tetragonal VZr4CN4 [I4mm, tetragonal], (110)-oriented surface, 6.8 Å thick
functional: r2SCAN+rVV10
net magnetic moment: 0.1 μB/atom

Zr2Pd2InBi [I-42d]
functional: LAK
remark: doubtful: it includes the strain energy of another functional's geometry
formation energy: -0.5 eV/atom

Pd2P [Fm-3m], (111) surface, 9.8 Å film
functional: AM05
work function: 4.3 eV

CeCuOTe [P4/nmm]
functional: SOGGA
calculated band gap: 0.0 eV

tetragonal MnMg4STe4 [I-4, tetragonal]
functional: DFT-HSE06
net magnetic moment: 0.5 μB/atom

In4GaAl2As7 [Cm], neutral As vacancy (site 4 of 7), 42-atom cell, from the pure elements
functional: MACE-MPA-0 (machine-learned potential)
formation energy: 2.0 eV

Au4CuGa2 [Pbam]
functional: DFT-r2SCAN
density of states within about 0.4 eV of the Fermi level: 0.285 states/eV per atom

monoclinic SnGaBa2As [P21/m, monoclinic]
functional: r2SCAN+SOC
remark: doubtful: it includes the strain energy of another functional's geometry
formation energy: -0.9 eV/atom

orthorhombic dinickel silicide [Pmmn, orthorhombic], (010)-oriented surface, 5.6 Å thick
functional: PBEsol+DMFT
largest lasting moment of a d shell in the paramagnet: 0.164 μB
largest instantaneous moment of a d shell: 0.988 μB
mass enhancement of the quasiparticles: 1.445

D023 zirconium trialuminide [I4/mmm, tetragonal], (100)-oriented surface, 4.0 Å thick
functional: DFT-PBEsol
surface energy: 1.9 J/m2

orthorhombic Mg2Ba2SiGe [Pmc21, orthorhombic]
functional: MACE-MPA-0 (machine-learned potential)
bulk modulus: 35 GPa

hexagonal CoFe9Mn2 [P-6m2, hexagonal]
functional: DFT-HSE06
remark: not the ground state
density of states within about 0.4 eV of the Fermi level: 0.475 states/eV per atom
spin polarisation near the Fermi level: -49.68 %
largest spin moment on one atom: 3.947 μB

trigonal W2Ta5CN6 [P3m1, trigonal]
functional: vdW-DF3-opt2
remark: doubtful: it includes the strain energy of another functional's geometry
formation energy: -0.9 eV/atom

Y2CoZn [P4/mmm], (110) surface, 7.2 Å film
functional: DFT-r2SCAN
calculated band gap: 0.0 eV

monoclinic Tl2Co3O8 [C2/m, monoclinic]
functional: DFT-PBEsol
net magnetic moment: 0.1 μB/atom

trigonal CaCsSbBr6 [P312, trigonal]
functional: DFT-PBEsol
calculated widest gap near the Fermi level: 3.077 eV
calculated gap between filled and empty levels: 3.077 eV

Zr3TaNb2N6 [P3m1]
functional: DFT-r2SCAN
lattice constant a: 3.067 Å
lattice constant c: 16.65 Å

orthorhombic Zn2Cd3Se2Te3 [Imm2, orthorhombic], (100)-oriented surface, 6.5 Å thick
functional: r2SCAN+rVV10
electron affinity: 3.8 eV

B20 AlPt [P213, cubic]
functional: DFT (LDA)
density of states within about 0.4 eV of the Fermi level: 0.236 states/eV per atom

Cs2GeCl5I [I4mm]
functional: AM05
remark: doubtful: it includes the strain energy of another functional's geometry
formation energy: -1.5 eV/atom

monoclinic Pt4ZrS5Se5 [Cm, monoclinic], Bi_Se (site 2 of 5), with 20% bismuth
functional: r2SCAN+D3(BJ)
lattice constant a: 31.39 Å
lattice constant b: 3.683 Å
lattice constant c: 5.396 Å
mean distance from the doped site to its 3 nearest neighbours: 2.745 Å
change in volume per atom: -1.432 %

Mo3Ir [Pm-3n], Cu substituting for Ir, 1 in 8
functional: DFT-PBEsol
substitution energy: 0.8 eV

monoclinic CuCaF5 [C2/c, monoclinic]
functional: r2SCAN+D3(BJ)-ATM
remark: not the ground state
formation energy: -2.8 eV/atom

monoclinic Pb2RuSrO6 [P21/c, monoclinic], (001)-oriented surface, 8.3 Å thick
functional: DFT-r2SCAN
remark: doubtful
work function: 4.0 eV